Computed values

| Compound | Symmetry | System | Theory | Remark | ΔEf [eV atom⁻¹] | experimental value |
|---|---|---|---|---|---|---|
| Zr8C3N5 | Cmm2, No. 35 | - | rSCAN | doubtful: it includes the strain energy of another functional's geometry | -1.71 | - |
| CuGaS2 (copper thiogallate) | P3m1, No. 156 | - | PET-OMat-S (machine-learned potential) | - | -0.49 | - |
| CdCl2-type cobaltous chloride | R-3m, No. 166 | two-dimensional structure, layer number N = 1 | rev-vdW-DF2 | - | -0.63 | - |
| Ta3NbC2 | P2/m | - | PET-OMat-S (machine-learned potential) | - | -0.60 | - |
| NiSe (nickel monoselenide) | P4/nmm, No. 129 | - | PBE+D3(BJ) | - | -0.21 | NiSe (phase not stated): formation enthalpy = -74.9 kJ/mol (298 K) |
| AlIn5As4Sb2 | C222, No. 21 | - | GGA-PBEsol | - | -0.17 | - |
| SnPt2S2Se4 | C2, No. 5 | two-dimensional structure, layer number N = 1 | DFT-LDA | doubtful: it includes the strain energy of another functional's geometry | -0.40 | - |
| TaWO4 | Pmmm, No. 47 | - | rSCAN | doubtful: it includes the strain energy of another functional's geometry | -2.42 | - |